DFT results

Task: estimate the PBE0-D3(BJ) result for the gas-phase reaction Fe(C6H6)(dmbd) → Fe(dmbd) + C6H6 (dmbd: 2,3-dimethylbutadiene) (remark: not checked against measurements).
Answer: bond dissociation enthalpy (BDE) at 298 K 157.1 kJ/mol and molar reaction entropy Δ_rS_m at 298 K and 1 bar 213 J/(mol K)

Task: estimate the ωB97M-V//PBE0-D3(BJ) result for the gas-phase reaction TiF(OMe)3 → Ti(OMe)3 + F.
Answer: bond dissociation enthalpy (BDE) at 298 K 553.2 kJ/mol, ΔG_rxn at 298 K and 1 bar 501 kJ/mol, ΔG_rxn at 500 K and 1 bar 464 kJ/mol and ΔG_rxn at 700 K and 1 bar 428 kJ/mol

Task: estimate the ωB97M(2)//PBE0-D3(BJ) result for the gas-phase reaction AlCp3 → AlCp2 + Cp (remark: not checked against measurements).
Answer: bond dissociation enthalpy (BDE) at 298 K 273.4 kJ/mol

Task: estimate the PBE0-D3(BJ) result for the gas-phase reaction Sc(OtBu)3 → Sc(OtBu)2 + OtBu (remark: not checked against measurements).
Answer: bond dissociation enthalpy (BDE) at 298 K 460.1 kJ/mol and molar reaction entropy Δ_rS_m at 298 K and 1 bar 162 J/(mol K)